Simulation summary

- interstitial K atom in phosphosilicate glass with P/Si ratio 1/8, charge state +1, E_F at midgap, averaged over the lowest-energy site of each cell: r2SCAN+rVV10 on r2SCAN geometries (remark: not checked against measurements; the glass is a bond-switching model) solution energy (against bulk K) -2.68 eV, solution energy (against a free K atom) -3.60 eV
- a-TiO2 slab with 4.1 surface OH per nm², reaction O-H* + HfCpCl3 → O-Hf(C5H5)Cl2* + HCl (HfCpCl3 = trichloro(cyclopentadienyl)hafnium), 1.46 nm² slab cell, gas phase at 10 Pa: transition-state theory on r2SCAN+rVV10 (remark: not checked against measurements; one patch of a glass that a learned potential made; with estimated vibrations) Arrhenius activation energy of desorption of the gaseous product (250 °C) 0.51 eV, log10 of the prefactor of desorption of the gaseous product in s⁻¹ (250 °C) 16.0, log10 of the rate constant of desorption of the gaseous product in s⁻¹ (250 °C) 11.1
- reaction MoO2(acac)2* + O* → MoO2(CH3C(O)CC(CH3)O)(acac)* + OH* on Mo(110), acac: acetylacetonate: harmonic transition-state theory on rev-vdW-DF2 (remark: this method missed its lab check on barriers; close to its periodic image, so may depend on the cell's size) log10 of the backward rate constant in s⁻¹ (300 °C, per site at unit coverages) 3.9
- β-Si3N4(0001) with 6.0 OH and 6.0 NH per nm², carrying the product of O-H* + MoO2(acac)2 → O-MoO2(acac)* + Hacac, reaction MoO2(acac)* + H2 → MoHO2* + Hacac, 1.50 nm² periodic slab model: rev-vdW-DF2//r2SCAN+rVV10 (remark: not checked against measurements; the slab has a lower form) activation barrier (from the adsorbed state) 1.23 eV, transition-state energy (relative to the separated reactants) 1.18 eV, reaction energy (from the separated reactants to the adsorbed products) 0.88 eV, reaction energy (from the separated reactants to the separated products) 1.70 eV, desorption energy of the gaseous product 0.82 eV
- regular O atom (as a self-trapping site) near the interface of amorphous HfO2 on amorphous SiO2, 0.3 Å into the amorphous HfO2 from interface 1, at a site bonded to 1 Hf + 1 Si, Fermi level at the VBM of amorphous HfO2: r²SCAN (remark: one site in one model; not checked against measurements) formation energy from the neutral site as built (charge 0) 0.00 eV
- fragmentation of adsorbed SiBr2CH3 into CH3 and SiBr2 adspecies on Si-terminated TiSi2(111), Strukturbericht C54: r2SCAN+rVV10//rev-vdW-DF2 (remark: the same calculation in rev-vdW-DF2 missed its lab check) activation barrier from the adsorbed reactant 0.93 eV
- InGaZnO4 in the amorphous state, O atom (bonded to 1 Ga and 3 Zn; 2.85 Å from the defect) at an O vacancy (charge +2; the missing O was bonded to 3 In and 1 Ga; nearest metals In at 2.2 Å, Ga at 2.4 Å, In at 2.4 Å, In at 2.6 Å and Ga at 3.4 Å): r²SCAN (remark: such values missed their lab check; a learned potential made the glass) quadrupole coupling C_Q of ¹⁷O -4.42 MHz, field-gradient asymmetry η 0.60
- gaseous SnCl2(PMe3): PBE0-D3(BJ) dipole moment 6.73 D, HOMO energy -6.63 eV, calculated HOMO-LUMO gap 5.47 eV, zero-point energy 305.5 kJ/mol, standard entropy at 298 K 467 J/(mol K), harmonic wavenumber of the strongest infrared band 976 cm-1
- quartz (silica) [P3221, #154], Ge dopant on a Si site next to a B dopant on a Si site (GeSi–BSi), charge 0, spin 1/2, about C1 symmetry, nucleus: B with 3 O at 1.37 Å, part of the defect, 2.31 Å from the atom with the most spin: HSE06 (remark: in a test radical the isotropic part was over 25% off the all-electron value) isotropic ¹¹B hyperfine coupling a -0.45 MHz, axial ¹¹B hyperfine coupling b (A∥ = a + 2b) 1.49 MHz
- bare (100) face of TiN, tetrakis(dimethylamido)molybdenum adsorbed on a full inhibitor layer of bis(dimethylamino)dimethylsilane (bound by SiMe2(NMe2)2 → SiC4H12N* + C2H6N*; 1.1 per nm²), 1.78 nm² slab cell, gas phase at 10 Pa: transition-state theory on rev-vdW-DF2//r2SCAN+rVV10 (remark: not checked against measurements; its electronic state is in doubt; with estimated vibrations) log10 of the equilibrium fractional coverage by the intact molecule, ignoring reactions (250 °C) -9.7
- Sc/Ta co-substituted Pca2₁ ZrO2 (Sc on 3.12% of cation sites, Ta on 3.12% of cation sites), cell relaxed to zero stress, single Zr30ScTaO64 SQS, lowest-energy polarization inversion path found with no imposed uniformity, 32 f.u.: HSE06 on r2SCAN+rVV10 geometries (remark: not checked against measurements) switching barrier 38.7 meV per formula unit
- Si nitride Si-N scission by H2SO4 (Si(OH)3-NH2 cluster, aqueous phase), 1 M pre-complexed etchant, +3 explicit H2O, associative route: r2SCAN-D4/SMD//B3LYP-D4 (remark: this method missed its lab check; ωB97M-V's Si-N barriers are far below those from measured etch rates) Gibbs energy barrier at 25 °C (largest rise from the reactants or any minimum reached first) 29.5 kJ/mol, log10 of the Eyring rate per bond in s⁻¹ (25 °C, 1 mol/L of preassociated etchant) 7.6
- Hf interstitial in a-Ti42C17N41, starting positions at the largest voids, after relaxation, mean over sites: r²SCAN (remark: not checked against measurements; a learned potential made the glass) solution energy (against bulk Hf) -1.92 eV
- an isolated pair of neutral Tc and La atoms, lowest electronic state found, spin-unrestricted: scalar-relativistic r2SCAN net number of unpaired spins (1.6 Å apart) 0.00, net number of unpaired spins (1.8 Å apart) 0.00, net number of unpaired spins (2 Å apart) 2
- m-hafnium oxide, Hg dopant on a Hf site (HgHf), spin state with total moment 1 μB for defect charge -1 and 0 μB for defect charge -2: r²SCAN (remark: such energies were too low in their lab check) vertical emission energy if radiative (electron capture at charge -1) 2.85 eV, vertical photoionization energy (electron release from charge -2) 4.30 eV
- L1_2-Al3Sc Σ5(310)[001] STGB with interstitial H, 0.95 solutes per nm² of boundary: PBEsol + Landauer transport (remark: the same calculation in r2SCAN missed its lab check on pure metals' clean boundaries; may not be converged) specific resistance added to the clean boundary's 0.060 fΩ m², specific resistance 1.82 fΩ m², mean electron reflection probability 51.4 %, Landauer conductance per area 0.2825 ×10¹⁵ S/m²
- free-standing monolayer 1H-WS2 with one S vacancy in the upper face, in a periodic sheet of 80 atoms: r2SCAN+rVV10 calculated gap between the filled and empty levels at Γ 1.48 eV
- 180° polarization domain wall on (11-20) in wurtzite-structure ZnO, armchair-type inversion domain boundary, (0001) biaxial strain -2%: r2SCAN+rVV10 mean bond length of Zn (inside a domain) 1.954 Å, mean bond length of Zn (at the wall) 1.951 Å, mean bond length of Zn (at the moving wall's transition state) 1.945 Å
- non-crystalline In–Ga–Zn oxide with [In]:[Ga]:[Zn] = 1:3:6, O atom (bonded to 1 Ga and 2 Zn at 1.79 to 2.00 Å), sample 2, generated by quenching, no defect introduced: r²SCAN (remark: such values missed their lab check; a learned potential made the glass) quadrupole coupling C_Q of ¹⁷O 4.95 MHz, field-gradient asymmetry η 0.61
- clean Si(001)-2×1, neutral Ge atom on Si's site, 2.36 nm² cell: r2SCAN+rVV10 mean length of the Ge atom's bonds to the host (in the top atomic layer) 2.46 Å, mean length of the Ge atom's bonds to the host (in the second atomic layer) 2.42 Å, mean length of the Ge atom's bonds to the host (in the third atomic layer (between the dimer rows)) 2.42 Å, mean length of the Ge atom's bonds to the host (in the third atomic layer (under a dimer row)) 2.41 Å, mean length of the Ge atom's bonds to the host (in the fourth atomic layer (between the dimer rows)) 2.42 Å, mean length of the Ge atom's bonds to the host (in the fourth atomic layer (under a dimer row)) 2.38 Å
- zinc selenide (ZnSe), H at an interstitial site next to a N dopant on a Se site (H(i)–N(Se)), charge 0, C3v symmetry, local vibrational mode: the 3rd highest of 4, 2-fold degenerate: RPBE at r2SCAN's lattice harmonic wavenumber (64-site cell, one k-point) 507 cm-1
- non-crystalline In–Ga–Zn oxide with [In]:[Ga]:[Zn] = 1:2:1, In atom (bonded to 6 O; 3.85 Å from the defect) at an O vacancy holding two H (charge 0; as two H on metals; the missing O was bonded to 3 In; nearest metals In at 2.1 Å, In at 2.1 Å, In at 2.1 Å, Ga at 3.2 Å and Zn at 3.7 Å): HSE06 on r2SCAN geometries (remark: such values missed their lab check, which had only other elements; a learned potential made the glass) quadrupole coupling C_Q of ¹¹⁵In -428 MHz
- gas-phase reaction ReCp(CO)2(N2) → ReCp(CO)2 + N2: a collision-limit estimate on ωB97M-V//PBE0-D3(BJ) (remark: not checked against measurements) log10 of an upper bound on the high-pressure rate constant in s⁻¹ (200 °C) 2.5, log10 of an upper bound on the high-pressure rate constant in s⁻¹ (300 °C) 5.1, log10 of an upper bound on the high-pressure rate constant in s⁻¹ (400 °C) 6.9
- a shorted capacitor of tetragonal (P4mm) KNbO3 (001) between VN(001) electrodes, 17 cation planes thick, ending in NbO2, rock-salt VN strained to fit the film, abrupt single-domain model: PBEsol on r2SCAN+rVV10 geometries (remark: the same calculation in HSE06 missed its lab check; sensitive to the k-mesh; carriers spilled into the film in r2SCAN+rVV10, so barriers and fields reflect a pinned band edge, not the interface) electron barrier (interface that the polarization points away from) -0.37 eV, electron barrier (interface that the polarization points toward) -0.39 eV, hole barrier (interface that the polarization points away from) 1.91 eV, hole barrier (interface that the polarization points toward) 1.94 eV
- gas-phase dissociation ZrCl3(NHtBu)⁻ → ZrCl3⁻ + NHtBu: ωB97M-V//ωB97X-D3(BJ) (remark: not checked against measurements; a ground state's spin is unsure) dissociation energy at 0 K 3.81 eV
- non-crystalline In–Ga–Zn oxide with [In]:[Ga]:[Zn] = 3:1:2, Zn atom (bonded to 4 O at 1.94 to 2.08 Å), sample 1, generated by quenching, no defect introduced: HSE06 on r2SCAN geometries (remark: such values missed their lab check; a learned potential made the glass) quadrupole coupling C_Q of ⁶⁷Zn 17.9 MHz
- gas-phase dissociation GaCl2(OiPr) → GaCl(OiPr) + Cl: ωB97M-V//ωB97X-D3(BJ) (remark: not checked against measurements) bond dissociation energy at 0 K 4.21 eV
- hydrogenated amorphous silicon carbon nitride (SiCN:H) with 39 at.% H (model composition Si36N22C28H54), reaction Si-CH3 + H2O → Si-OH + CH4 of one molecule with one Si-CH3 bond, minimum from a search over such bonds: PBE0-D3(BJ) on r2SCAN+rVV10 geometries (remark: the same calculation in r2SCAN+rVV10 missed its lab check on reaction energies; the glass is a bond-switching model) reaction energy (from the free gas and the empty glass, with the by-product removed to the gas, negative if favourable) -1.56 eV
- wurtzite GaN [P63mc], Cr migration by the interstitial mechanism, path: the lowest for long-range travel within one plane, charge +3: r²SCAN (remark: the supercell may bias an open shell's anisotropy; not checked against measurements) lowest principal value of the saddle's elastic dipole less the ground state's orientation average (positive if it expands the crystal) 2.2 eV, middle principal value of the saddle's elastic dipole less the ground state's orientation average (positive if it expands the crystal) 7.5 eV, highest principal value of the saddle's elastic dipole less the ground state's orientation average (positive if it expands the crystal) 12.5 eV
- single S atom adsorbed on a suspended h-BN monolayer: rev-vdW-DF2 (remark: the conduction band edge is a weakly bound state; such values missed their lab check) transition level below conduction band (0/-1) 1.45 eV
- single Hf impurity on a lattice site in the uppermost plane of the stepped (211) surface of Rh: rev-vdW-DF2 height of Hf above the clean surface's top atoms 0.10 Å, displacement of Hf from the lattice site 0.16 Å, distance from Hf to the nearest Rh 2.60 Å, Bader charge of Hf 1.42 e, largest displacement of a host atom 0.06 Å
- (0001) face of ruthenium with 25% of its hcp hollows filled by oxygen in a 2×2 superstructure, N atom (bonded to 2 C and Si) of intact adsorbed SiMe3(NMe2), at a coverage of 0.99/nm²: r2SCAN ΔSCF on r2SCAN+rVV10 geometries (remark: its lab check passed, but had no case like this) core-level N 1s binding energy (from the Fermi level, calibrated to one measured line) 398.36 eV